First-principles data

r2SCAN + T-matrix and Boltzmann transport predicts that the B interstitial in diamond cubic Si (Fd3̄m) (defect charge +1, concentration 1e20 cm⁻³, carrier-phonon scattering not included) (remark: this method missed its lab check on dopants that give free carriers) has a decrease in the lattice contribution to the thermal conductivity at room temperature of 31 % and a Δ(1/κ) at room temperature of 2.7 m K/kW.
DD-r2SCAN gives the C interstitial in Ge-I (spin magnetic moments of 0 and 1 μB in charge states 0 and -1, respectively) (remark: the spin is unsure) a total mass-weighted distortion ΔQ (0/-1) of 8.97 amu^½ Å and a ΔR_max between charge states 0 and -1 of 0.67 Å.
r2SCAN+rVV10 gives a rearranged form of bare β-Si3N4(0001), after replacing 2 N by 3 O at 5.3 places per nm² (surface unit cell of 1.50 nm²) (remark: a rebuilt layer, which a real surface needn't reach; the slab may be too thin) a VBM of the upper half of the slab vs. vacuum of -7.08 eV and a LUMO energy of the top half of the slab with respect to the vacuum level of -3.19 eV.
PBEsol on rescaled r2SCAN geometries predicts that a free-standing 4.01 nm thick (110) film of Mo (Im-3m) (18 atomic layers, 300 K, current along [001]) (remark: not checked against measurements) has a ballistic conductance per unit width G/W of 65.9 G₀/nm, a conductance per unit cross-section in the ballistic limit of 1.28 ×10¹⁵ S/m², a ballistic conductance per unit area relative to bulk of 0.978 and a conductivity ratio σ/σ_bulk assuming equal, constant relaxation times of 0.893.
HSE06+rVV10 on r2SCAN+rVV10 geometries predicts that single Ir atom on freestanding monolayer h-BN with one B vacancy (remark: the same calculation in r2SCAN+rVV10 missed its lab check) has an E_ads at the most favorable site, referenced to the isolated atom, positive for binding of 9.48 eV, a saddle-point energy for permeation relative to the free atom of -7.18 eV, an energy change from an adatom on the pristine sheet to the most stable site of -8.58 eV and a relative energy of the pass-through transition state (zero: adatom on pristine sheet) of -6.28 eV.
PBE0-D3(BJ)//ωB97X-D3(BJ) predicts that the gas-phase dissociative electron attachment e⁻ + SiBr(OMe) → SiBr⁻ + OCH3 (remark: not checked against measurements) has a thermochemical threshold Eth(0 K) of 3.10 eV.
HSE06 on r2SCAN geometries predicts that an In atom (bonded to 6 O at 2.08 to 2.29 Å) in amorphous oxide with a metal composition of In:Ga:Zn = 4:2:3 (quenched, defect-free, sample ID 5) (remark: such values missed their lab check, which had only other elements; a learned potential made the glass) has a ¹¹⁵In C_Q of -271 MHz.
ωB97M-V/SMD//B3LYP-D4 with no outer waters gives aqueous [Ga(C6H4O2)(OH)(H2O)3] (octahedral, singlet, ligand bound by 2 phenolic O; ligand, in any protonation state: catecholate) an IAO partial charge of Ga of 1.29 e, an intrinsic atomic orbital charge on the catecholate ligand of -1.29 e, an IAO group charge averaged over the water ligands of 0.19 e, an IAO charge on the hydroxide ligand of -0.57 e and an IAO partial charge of the most positively charged hydrogen atom of 0.437 e.
harmonic transition-state theory on RPBE//rev-vdW-DF2 predicts that the reaction SiN(C(CH3)(NCH3))(CH3)* → Me-amd* + Si* on Ni/Si-terminated NiSi(111) (Me-amd: N,N'-dimethylacetamidinate) (remark: the surface itself rearranges) has a log10 of the forward rate coefficient in s⁻¹ at 200 °C of 4.8, a log10 of the forward rate coefficient in s⁻¹ at 300 °C of 6.2, a log10 of the forward rate coefficient in s⁻¹ at 400 °C of 7.1 and a common logarithm of the rate constant of the back reaction in s⁻¹ per site, at 300 °C and unit coverages of 4.8.
harmonic transition-state theory on rev-vdW-DF2 predicts that *SiH₂Br → *SiH₂ + *Br on Mo₃Si(110) (Si-terminated) (remark: this method missed its lab check on barriers) has a log10 of the forward rate coefficient in s⁻¹ at 200 °C of 12.1, a log10 of the forward rate coefficient in s⁻¹ at 300 °C of 12.1, a log10 of the forward rate coefficient in s⁻¹ at 400 °C of 12.2 and a common logarithm of the rate constant of the back reaction in s⁻¹ per site, at 300 °C and unit coverages of 10.2.
PBEsol on rescaled r2SCAN geometries gives a freestanding [111]-oriented nanowire, 0.81 nm in diameter, of AlRu (Pm3̄m) (modeled as a periodic Al₁₀Ru₁₀ cell of 20 atoms) (remark: not checked against measurements) an energy per atom relative to the bulk crystal at 0 K of 1.161 eV/atom and a surface excess energy based on nominal area at 0 K of 2.85 J/m^2.
PBEsol on r2SCAN+rVV10 geometries predicts that a slab model of the orthorhombic Pca21 HfO₂ (001) surface (free-standing, 6 cation layers) (polarization along c, 1×2 surface cell, positive and negative polar surfaces bearing 2 OH⁻ and 2 H⁺ respectively, Mg-doped (1 on Hf sites, with 1 O vacancy, per 52 Å² cell), dopants in the surface cation layer on the negative side) (remark: not checked against measurements; sensitive to the arrangement of H) has a Δ[E_vac(+P face) − E_vac(−P face)] on doping of -0.09 eV.
B2GP-PLYP-D3(BJ)//ωB97X-D3(BJ) predicts that gaseous SiMeI (name: iodo(methyl)silicon) (remark: not checked against measurements) has a vertical IP of 8.52 eV, an AIE of 8.16 eV, a vertical first electron affinity of 0.95 eV, an adiabatic electron affinity of 1.16 eV and a vertical detachment energy of the anion of 1.26 eV.
BEEF-vdW on rescaled rev-vdW-DF2 geometries gives H diffusion toward the bulk at the Rh(111) surface (14.2 H/nm² adlayer (8/cell), weakest-bound atom, subsurface ≤ 2.15 Å deep → 2.15–4.3 Å deep, most stable site of each range, rest on the surface) (remark: not checked against measurements) an overall activation barrier Ea (not ZPE-corrected) of 0.46 eV.
r2SCAN with HSE06 band edges predicts that the K interstitial in cubic Y₂O₃ (Ia3̄) (atoms exchanged with reservoirs of the pure elements) (remark: a lower state may be missing; not checked against measurements) has a formation energy for EF in the middle of the band gap of 2.37 eV and a preferred defect charge q with the electron chemical potential at mid-gap of 1 e.
HSE06-D3(BJ)//r2SCAN+rVV10 predicts that trimethylaluminium adsorbed on a full inhibitor layer of aniline (bound by aniline + OH* → C6H6N* + H2O; 4.5 per nm²), less one molecule per cell, on amorphous Al₂O₃ surface bearing 7.2 OH groups per nm² (1.11 nm² surface unit cell) (remark: not checked against measurements; one patch of a glass that a learned potential made; the slab has a lower form) has an adsorption energy for molecular (undissociated) adsorption, negative if favourable of -0.99 eV.